Sc2SbTe (P4/mmm) by PET-OMAD-S (machine-learned potential) → arithmetic mean of the Voigt and Reuss shear moduli 38.91 GPa, Hill-averaged Young's modulus 98.55 GPa, elastic stiffness constant C11 116.6 GPa, elastic stiffness constant C12 76.33 GPa, elastic stiffness constant C13 16.21 GPa, elastic stiffness constant C33 182.2 GPa
Ag3 Ga2 La1 O6 (C2/m, no. 12) by r2SCAN meta-GGA → arithmetic mean of the Voigt and Reuss shear moduli 37.85 GPa, Hill-averaged Young's modulus 103.2 GPa, Poisson's ratio (Voigt–Reuss–Hill average) 0.363, isotropic aggregate VP 5.050 km/s, S-wave velocity of the polycrystalline material 2.339 km/s, Debye temperature from elastic constants 325.8 K
Ga1 N1 O2 Zn2 (Cmc21, no. 36) by SevenNet-l3i5 (machine-learned potential) → arithmetic mean of the Voigt and Reuss shear moduli 54.71 GPa, Hill-averaged Young's modulus 145.1 GPa, Poisson's ratio (Voigt–Reuss–Hill average) 0.326, isotropic aggregate VP 6.166 km/s, S-wave velocity of the polycrystalline material 3.134 km/s, Debye temperature from elastic constants 453.7 K
Mg1 Pb3 S2 Se2 (R-3m, no. 166) by PET-OMat-S (machine-learned potential) → arithmetic mean of the Voigt and Reuss shear moduli 27.11 GPa, Hill-averaged Young's modulus 69.28 GPa, elastic stiffness constant C11 75.40 GPa, elastic stiffness constant C12 35.68 GPa, elastic stiffness constant C13 38.74 GPa, elastic stiffness constant C33 93.82 GPa
Ag4 Pd3 (Immm, no. 71) by PET-MAD-S 1.6 (machine-learned potential) → arithmetic mean of the Voigt and Reuss shear moduli 40.01 GPa, Hill-averaged Young's modulus 107.6 GPa, Poisson's ratio (Voigt–Reuss–Hill average) 0.345, isotropic aggregate VP 3.925 km/s, S-wave velocity of the polycrystalline material 1.911 km/s, Debye temperature from elastic constants 252.3 K
B8 Co2 Mn1 Ni4 Pt1 (Cm, no. 8) by MACE-MPA-0 (machine-learned potential) → arithmetic mean of the Voigt and Reuss shear moduli 87.53 GPa, Hill-averaged Young's modulus 234.4 GPa, frequency of the highest optical mode at Γ in the computed cell 770.3 1/cm, Poisson's ratio (Voigt–Reuss–Hill average) 0.339, isotropic aggregate VP 6.457 km/s, S-wave velocity of the polycrystalline material 3.188 km/s
Fe1 Hf2 Pt1 Sb2 (I-42d, no. 122) by PET-OMat-S (machine-learned potential) → arithmetic mean of the Voigt and Reuss shear moduli 69.78 GPa, Hill-averaged Young's modulus 179.2 GPa, elastic stiffness constant C11 231.7 GPa, elastic stiffness constant C12 95.20 GPa, elastic stiffness constant C13 87.03 GPa, elastic stiffness constant C33 240.4 GPa
C2 Si1 Ti1 (P3m1, no. 156) by MACE-MPA-0+D3(BJ) (machine-learned potential) → arithmetic mean of the Voigt and Reuss shear moduli 69.60 GPa, Hill-averaged Young's modulus 185.2 GPa, elastic stiffness constant C11 303.6 GPa, elastic stiffness constant C12 141.7 GPa, elastic stiffness constant C13 141.1 GPa, elastic stiffness constant C33 211.1 GPa
P1 Ru2 Si1 Sr1 (I4mm, no. 107) by PET-MAD-S 1.6 (machine-learned potential) → arithmetic mean of the Voigt and Reuss shear moduli 60.02 GPa, Hill-averaged Young's modulus 139.9 GPa, elastic stiffness constant C11 216.5 GPa, elastic stiffness constant C12 70.76 GPa, elastic stiffness constant C13 35.37 GPa, elastic stiffness constant C33 57.21 GPa
Hf3 O12 Y4 (P-1, no. 2) by SevenNet-l3i5+D3(BJ) (machine-learned potential) → arithmetic mean of the Voigt and Reuss shear moduli 78.48 GPa, Hill-averaged Young's modulus 203.5 GPa, frequency of the highest optical mode at Γ in the computed cell 720.4 1/cm, Poisson's ratio (Voigt–Reuss–Hill average) 0.297, isotropic aggregate VP 6.151 km/s, S-wave velocity of the polycrystalline material 3.307 km/s
Ge1 Ir1 Mg1 Ru1 (F-43m, no. 216) by SevenNet-l3i5 (machine-learned potential) → arithmetic mean of the Voigt and Reuss shear moduli 61.93 GPa, Hill-averaged Young's modulus 167.6 GPa, elastic stiffness constant C11 251.8 GPa, elastic stiffness constant C12 160.1 GPa, elastic stiffness constant C44 75.78 GPa, Poisson's ratio (Voigt–Reuss–Hill average) 0.353
B2 Ba2 Mg1 S6 (C2/m, no. 12) by DFT (PBEsol) → arithmetic mean of the Voigt and Reuss shear moduli 16.83 GPa, Hill-averaged Young's modulus 44.92 GPa, Poisson's ratio (Voigt–Reuss–Hill average) 0.335, isotropic aggregate VP 4.370 km/s, S-wave velocity of the polycrystalline material 2.177 km/s
Lu4SeS3 (Pm-3m) by PET-MAD-S 1.6 (machine-learned potential) → arithmetic mean of the Voigt and Reuss shear moduli 49.64 GPa, Hill-averaged Young's modulus 128.3 GPa, frequency of the highest optical mode at Γ in the computed cell 268.2 1/cm, mixing enthalpy with respect to Fm-3m LuS and Fm-3m LuSe 23.25 meV/atom, Poisson's ratio (Voigt–Reuss–Hill average) 0.293, isotropic aggregate VP 4.325 km/s
Co4 Hf5 Nb2 V1 (I4/mmm, no. 139) by SevenNet-0 (machine-learned potential) → arithmetic mean of the Voigt and Reuss shear moduli 19.96 GPa, Hill-averaged Young's modulus 57.42 GPa, frequency of the highest optical mode at Γ in the computed cell 158.5 1/cm, Poisson's ratio (Voigt–Reuss–Hill average) 0.438, isotropic aggregate VP 3.983 km/s, S-wave velocity of the polycrystalline material 1.321 km/s
Mg1 Pb1 S1 Se1 (P2/m, no. 10) by MACE-MPA-0 (machine-learned potential) → arithmetic mean of the Voigt and Reuss shear moduli 28.51 GPa, Hill-averaged Young's modulus 72.80 GPa, Poisson's ratio (Voigt–Reuss–Hill average) 0.277, isotropic aggregate VP 3.949 km/s, S-wave velocity of the polycrystalline material 2.195 km/s, Debye temperature from elastic constants 252.2 K
Ag1 Cu2 Pd6 V3 (Cmmm, no. 65) by PET-MAD-S 1.6 (machine-learned potential) → arithmetic mean of the Voigt and Reuss shear moduli 64.67 GPa, Hill-averaged Young's modulus 169.1 GPa, frequency of the highest optical mode at Γ in the computed cell 265.4 1/cm, mixing enthalpy with respect to P4/mmm VPd2Ag and P4/mmm VPd2Cu 11.59 meV/atom, Poisson's ratio (Voigt–Reuss–Hill average) 0.307, isotropic aggregate VP 4.819 km/s
Cu2 Ga1 Pt1 Sc4 (R-3m, no. 166) by PET-OMAD-S (machine-learned potential) → arithmetic mean of the Voigt and Reuss shear moduli 45.27 GPa, Hill-averaged Young's modulus 118.2 GPa, elastic stiffness constant C11 172.1 GPa, elastic stiffness constant C12 73.37 GPa, elastic stiffness constant C13 57.37 GPa, elastic stiffness constant C33 189.1 GPa
As1 Mo3 P2 (R32, no. 155) by SevenNet-l3i5 (machine-learned potential) → arithmetic mean of the Voigt and Reuss shear moduli 68.69 GPa, Hill-averaged Young's modulus 183.7 GPa, frequency of the highest optical mode at Γ in the computed cell 341.1 1/cm, mixing enthalpy with respect to P-6m2 MoP and P-6m2 MoAs 23.17 meV/atom, Poisson's ratio (Voigt–Reuss–Hill average) 0.337, isotropic aggregate VP 6.021 km/s
As2 Fe1 Nb6 (P-62m, no. 189) by SevenNet-0 (machine-learned potential) → arithmetic mean of the Voigt and Reuss shear moduli 27.52 GPa, Hill-averaged Young's modulus 78.43 GPa, elastic stiffness constant C11 239.3 GPa, elastic stiffness constant C12 183.4 GPa, elastic stiffness constant C13 140.1 GPa, elastic stiffness constant C33 191.9 GPa
Au1 Fe1 La3 (C2/m, no. 12) by MACE-MPA-0 (machine-learned potential) → arithmetic mean of the Voigt and Reuss shear moduli 9.51 GPa, Hill-averaged Young's modulus 24.40 GPa, Poisson's ratio (Voigt–Reuss–Hill average) 0.283, isotropic aggregate VP 2.010 km/s, S-wave velocity of the polycrystalline material 1.106 km/s, Debye temperature from elastic constants 120.0 K
InGaLu2O6 (C2/m) by DFT (PBEsol) → arithmetic mean of the Voigt and Reuss shear moduli 84.99 GPa, Hill-averaged Young's modulus 222.1 GPa, frequency of the highest optical mode at Γ in the computed cell 641.6 1/cm, mixing enthalpy with respect to Cmcm GaLuO3 and Cmcm InLuO3 11.72 meV/atom, Poisson's ratio (Voigt–Reuss–Hill average) 0.306, isotropic aggregate VP 5.716 km/s
Hf1 Si2 Ta2 Ti1 (Pmc21, no. 26) by MACE-MPA-0 (machine-learned potential) → arithmetic mean of the Voigt and Reuss shear moduli 93.89 GPa, Hill-averaged Young's modulus 240.0 GPa, frequency of the highest optical mode at Γ in the computed cell 330.5 1/cm, mixing enthalpy with respect to P4/mbm TaTiSi and P4/mbm HfTaSi 9.300 meV/atom, Poisson's ratio (Voigt–Reuss–Hill average) 0.278, isotropic aggregate VP 5.334 km/s
Li2BaCaBi2 (C2/m) by DFT (PBEsol) → arithmetic mean of the Voigt and Reuss shear moduli 26.37 GPa, Hill-averaged Young's modulus 62.33 GPa, Poisson's ratio (Voigt–Reuss–Hill average) 0.182, isotropic aggregate VP 3.380 km/s, S-wave velocity of the polycrystalline material 2.108 km/s, Debye temperature from elastic constants 226.6 K
Ga5 In2 P3 Sb4 (R3m, no. 160) by GAM → arithmetic mean of the Voigt and Reuss shear moduli 31.05 GPa, Hill-averaged Young's modulus 76.02 GPa, elastic stiffness constant C11 90.98 GPa, elastic stiffness constant C12 26.72 GPa, elastic stiffness constant C13 19.06 GPa